DFT results

| formula | space group | functional | ΔEf [eV/atom] |
|---|---|---|---|
| CaS3O10 | P21/c | r²SCAN | -1.7 |
| GdCu4In | F-43m, cubic | r²SCAN | -0.3 |
| Pu2Te4O11Cl2 | P-1, triclinic | r²SCAN+U | -1.9 |
| Sr2Pt3Si5 | Ibam, orthorhombic | r²SCAN | -0.8 |
| Sc2Zn3Ga | Pmm2 | r²SCAN | -0.5 |
| Tl3NpCl6 | P2_1/c, monoclinic | r²SCAN+U | -1.7 |
| antiperovskite MgCo3C | - | r²SCAN | 0.1 |
| Ta6MnIn | Pm-3, cubic | r²SCAN | 0.0 |
| Rh5Pt6In | Cmmm, orthorhombic | r²SCAN | -0.1 |
| NbMo2Ge6 | C222 | r²SCAN | -0.1 |
| Na6HgF12 | R-3 | r²SCAN | -2.1 |
| CuAg2Au | I4/mmm, tetragonal | r²SCAN | 0.0 |
| MgPd3Sn3 | R-3, rhombohedral | r²SCAN | -0.5 |
| Zr5In3 | Fmmm, orthorhombic | r²SCAN | -0.3 |
| P4O8 | C2/c | r²SCAN+rVV10 | -1.9 |
| MoH2Br8 | C2/m | r²SCAN+rVV10 | -0.4 |
| La2YCu9 | R-3m, rhombohedral | r²SCAN | -0.1 |
| PdCu5 | Amm2, orthorhombic | r²SCAN | 0.0 |
| LaRhZn | P-62m, hexagonal | r²SCAN | -0.7 |
| PtCu2 | I4_1/amd, tetragonal | r²SCAN | -0.2 |
| MgNiRhO4 | Imma | r²SCAN+U | -1.6 |
| Tl2Sc2USe6 | C2/m, monoclinic | r²SCAN+rVV10 | -1.5 |
| Rb2As2P | Fmmm, orthorhombic | r²SCAN+rVV10 | -0.5 |
| HgP15 | P-1, triclinic | r²SCAN+rVV10 | 0.0 |